r²SCAN gives an excess sulfur atom in a-Ta₃₆Si₁₄N₅₀ (in one cell, at the most stable site, with nearby atoms Si 2.13, Ta 2.48, Ta 2.64, Ta 2.67 Å away) (remark: a most stable site has a host atom moved to another place, and a lower one may have been missed; a learned potential made the glass) a vibration frequency of the softest of the three sulfur modes in a static host of 229 cm^-1, a frozen-host S vibrational frequency ν2 (second of three in ascending order) of 351 cm^-1 and a ν_max of the three S modes (host fixed) of 390 cm^-1.

rev-vdW-DF2 gives the transition state for diffusion of S into the Si-terminated NbSi2(10-12) surface (1.0 S atoms/nm², between its most stable site up to 2.15 Å deep and that 2.15 to 4.3 Å deep) (remark: the saddle leads to a state with a displaced host atom) a S vibrational frequency (lower of two transverse modes, frozen lattice) of 278 cm^-1 and a frequency ν of the stiffer of the two S vibrations perpendicular to the diffusion path, host held fixed of 307 cm^-1.

r²SCAN gives an excess sulfur atom in a-Ru₅₀Ta₅₀ (in one cell, at the most stable site, with nearby atoms Ru 2.26, Ru 2.27, Ru 2.36, Ta 2.36, Ta 2.52, Ta 2.53, Ru 2.63 Å away) (remark: a learned potential made the glass) a vibration frequency of the softest of the three sulfur modes in a static host of 257 cm^-1, a frozen-host S vibrational frequency ν2 (second of three in ascending order) of 378 cm^-1 and a ν_max of the three S modes (host fixed) of 433 cm^-1.